First-principles data

[PBEsol] Al2Ag5 [#139]: lowest zone-centre optic mode frequency (negative when imaginary) = 64.16 cm^-1
[r2SCAN] RhZnTe [#216], at the lattice parameters of MnRhTe: DOS near EF (about ±0.2 eV) = 0.455 states/eV per atom, average Fermi velocity = 6.534 10⁵ m/s
[HSE06+BSE] strontium aluminum niobate [#225], uniaxial [111] strain of +2.4%: binding energy of the lowest Q = 0 exciton = 0.717 eV, index of refraction n at a wavelength of 589 nm accounting for electron-hole attraction = 2.189
[PBEsol] ordered ZnSe0.8Te0.2 [#71] (remark: doubtful): DOS near EF (about ±0.2 eV) = 0.221 states/eV per atom
[PBEsol] AlScY2N4 [#12]: calculated lowest direct band-gap energy E_dir = 1.135 eV
[AM05] WCrSi4C6 [P3m1], +2.4% biaxial strain in the (0001) plane: DOS near EF (about ±0.4 eV) = 0.260 states/eV per atom, spin polarization near the Fermi level = 15.58 %, maximum atom-resolved spin moment = 1.632 μB
[HSE06] LaAgTiO4 [P4/nmm], at 3 GPa: calculated lowest direct band-gap energy E_dir = 3.441 eV
[r2SCAN] Y4Ag4Se3STe4 [Pm]: me* = 0.60 m_0
[PET-OMAD-S+D3(BJ) (machine-learned potential)] Li2SiTe3 [Imm2] (remark: without LO-TO splitting): highest optical phonon frequency at Γ = 405 cm^-1
[r²SCAN+D3(BJ)] C2HgN2 [I-42d]: me* = 1.24 m_0
[SOGGA] TaZr2Sb [#123]: average volume per atom = 20.3 Å3/atom
[rev-vdW-DF2] ordered Zr0.5Ti0.5S2 [#10], under biaxial strain of -1.5% in the (100) plane: average volume per atom = 20.2 Å3/atom